Calculated properties

Cl-substituted O site in an a-HfO2 stack with TiN(001) electrodes on both sides and 5.2 more O per square nanometre, within the amorphous HfO2 layer, d = 9.6 Å from the electrode's outermost plane, interface 1, 4 Hf neighbours, 8.6×10¹³ cm^-2; LAK (remark: one site in one model); charge state at the electrode's Fermi level: 1 e; number of Bader electrons that the electrode gains from the defect: 0.34; Bader charge of the Cl atom: -0.72 e